Calculated properties

Measurements on unstrained MoCo3 (Ni3Sn type, P63/mmc) find a = 5.13 Å. We ran GGA-PBEsol on D019 MoCo3 (-0.5% equibiaxial strain in (0001)) and found that its lattice parameter along the a axis is 5.014 Å, its c lattice constant is 4.042 Å, its density is 10.29 g/cm³, its mean NN distance is 2.453 Å, its shortest Mo nearest-neighbour distance is 2.508 Å and its d_max from Mo to its first coordination shell is 2.510 Å.

When InGa6As5Bi2 [Imm2, #44] (+2.25% equibiaxial strain in (001)) is calculated with r²SCAN, the lattice parameter along the a axis is 4.253 Å, the cell length b is 4.285 Å, the c lattice constant is 40.84 Å, the density is 5.914 g/cm³, the mean NN distance is 2.562 Å and the shortest As nearest-neighbour distance is 2.513 Å.

When C20H14N4 [P-1, #2] is calculated with HSE06+D3, the lattice parameter along the a axis is 5.654 Å, the cell length b is 8.073 Å, the c lattice constant is 8.595 Å, the density is 1.370 g/cm³, the mean NN distance is 1.158 Å and the shortest C nearest-neighbour distance is 1.078 Å.

When Hf4BP3 [Pm-3m, #221] (under 6 GPa) is calculated with r²SCAN, the lattice parameter along the a axis is 5.073 Å, the density is 10.40 g/cm³, the mean NN distance is 2.536 Å, the shortest P nearest-neighbour distance is 2.536 Å, the d_max from P to its first coordination shell is 2.536 Å and the ΔV/V is -3.432 %.

When Ba2HfSTe2Se [Immm] is calculated with HSE, the lattice parameter along the a axis is 4.965 Å, the cell length b is 5.199 Å, the c lattice constant is 17.52 Å, the density is 6.017 g/cm³, the mean NN distance is 2.888 Å and the shortest S nearest-neighbour distance is 2.482 Å.

We ran r²SCAN on ScVTa2O8 [P2, #3] (+1.5% equibiaxial strain in (001)) and found that its lattice parameter along the a axis is 4.794 Å, its cell length b is 5.747 Å, its c lattice constant is 5.026 Å, its density is 7.025 g/cm³, its mean NN distance is 1.959 Å and its shortest O nearest-neighbour distance is 1.898 Å.

When VRu3O8 [C2/m] (at 5 GPa) is calculated with GGA-PBEsol, the lattice parameter along the a axis is 9.197 Å, the cell length b is 5.581 Å, the c lattice constant is 4.643 Å, the density is 6.720 g/cm³, the mean NN distance is 1.892 Å and the V-site bond length averaged over the 6 nearest neighbours is 1.879 Å.

When TaW3S4Se4 [Imm2] is calculated with r2SCAN+D3(BJ), the lattice parameter along the a axis is 3.273 Å, the cell length b is 25.42 Å, the c lattice constant is 5.663 Å, the density is 8.294 g/cm³ and the mean NN distance is 2.456 Å.